formula & symmetry & system & method & remark & D(E) averaged from about 0.2 eV below to about 0.2 eV above EF [states/eV per atom] \\
\hline
AuLaZn₂Te₄ & P2/m, No. 10 & at 2 GPa & r2SCAN meta-GGA & doubtful: the cell's symmetry or starting geometry may have kept it from a lower structure & 0.174 \\